First-principles data

harmonic transition-state theory on r2SCAN+rVV10//rev-vdW-DF2 predicts that the reaction Mo(PhEt)2* → Mo(PhEt)* + PhEt* on Mo(110) precovered with 9.1 NH per nm² (1.75 nm² cell, PhEt: ethylbenzene) (remark: the same calculation in rev-vdW-DF2 missed its lab check on clean surfaces' barriers; the layer has a lower arrangement that the search missed; the path may rise further; only an estimate, as no saddle converged; may be too fast, as any rise to the separated fragments isn't counted) has a log10(s_r) at 300 °C, with s_r the reactive sticking coefficient without blocking by the layer of -8.3.
harmonic transition-state theory on RPBE//rev-vdW-DF2 predicts that the reaction Ru(cod)(CO)3* → Ru(CO)3* + cod* on Ru(0001) precovered with 7.5 CO per nm² (1.59 nm² cell, cod: 1,5-cyclooctadiene) (remark: only an estimate, as no saddle converged; may be too fast, as any rise to the separated fragments isn't counted) has a log10(s_r) at 300 °C, with s_r the reactive sticking coefficient without blocking by the layer of -41.1.
harmonic transition-state theory on rev-vdW-DF2 gives the splitting of adsorbed Ir(acac)(CO)2 into Ir(CH3C(O)CC(CH3)O)(CO)2* and H* on Ir(211) with a preadsorbed Al density of 4.4 per nm² (1.82 nm² cell, acac: acetylacetonate) (remark: this method missed its lab check on clean surfaces' barriers; only an estimate, as no saddle converged; may be too fast, as any rise to the separated fragments isn't counted) a reactive sticking coefficient at 300 °C (log10) of 0.0.